First-principles data

- a free-standing (110) film of 3 cation layers cut from monoclinic (P21/c) HfO2, bare: HSE06 on r²SCAN+rVV10 geometries (remark: not checked against measurements; it may have no barrier to the lower form; only metastable) surface energy γ (mean of both faces) 1.85 J/m2, total energy relative to the bulk m-phase (P21/c) 1457.2 meV per cation, vacuum-level difference ΔE_vac between the two sides (absolute value) 0.12 eV
- free-standing (010) slab of polar orthorhombic (Pca21) Hf0.5Zr0.5O2 with 6 cation layers, P along c, Hf and Zr ordered on alternate planes, F substituted for 1 O per 27 Å² on each face, 2 F per O removed: LDA on r²SCAN+rVV10 geometries (remark: not checked against measurements) surface energy γ (mean of both faces, relative to the crystal and free HF and H2O at 0 K) 0.45 J/m2, total energy referenced to the monoclinic (P21/c) bulk crystal and isolated HF and H2O at T = 0 K 167.0 meV per cation, relative energy of the parent bulk polymorph, referenced to bulk monoclinic P21/c 43.3 meV per cation, total-energy change per oxygen atom of the bare film replaced by 2 F, with uptake of HF and release of H2O (exothermic if negative) -2.614 eV, vacuum-level difference ΔE_vac between the two sides (absolute value) 0.01 eV
- free-standing (010) slab of polar orthorhombic (Pca21) ZrO2 with 6 cation layers, polar c axis, coverage of 4 H2O per 27 Å² on each face: r²SCAN+rVV10 (remark: this method missed its lab check) surface energy γ (mean of both faces, relative to the crystal and free H2O at 0 K) -0.97 J/m2, average adsorption energy E_ads per H2O molecule, referenced to the clean slab (negative if favourable) -1.280 eV